Simulation summary

Formula & System & Theory & Remark & Total energy relative to the ferroelectric orthorhombic phase (Pca21) [meV per formula unit] \\
\hline
lanthanum–gadolinium co-doped tetragonal Hf₀.₅Zr₀.₅O₂ (P42/nmc), on 3.12% and 3.12% of cation sites respectively, with 1.56% of O sites vacant as compensation & fully relaxed Hf₁₅Zr₁₅LaGdO₆₃ supercell, one special quasi-random structure & HSE06 on r2SCAN+rVV10 geometries & the same calculation in r2SCAN+rVV10 missed its lab check; the tetragonal cell is distorted, and is tetragonal only on average & 16.3 \\